Calculated properties

r2SCAN+rVV10 gives Zr2GeTe(10-12) (P6_3/mmc) a surface energy γ of 1.47 J m⁻².